Simulation summary

With DFT (r2SCAN), we obtain for a neutral Ga-on-Ni antisite in Ca3Ni2Ga3 (P-1) (32-atom cell, from the pure elements) a defect formation enthalpy ΔHf of 0.05 eV.
Calculations on a Li(Sn) center in orthorhombic SnCd2O4 (1 of 4 replaced) with DFT (r2SCAN) yield a calculated maximum gap around the Fermi energy of 1.150 eV and a calculated electronic gap between occupied and empty levels of 0.000 eV.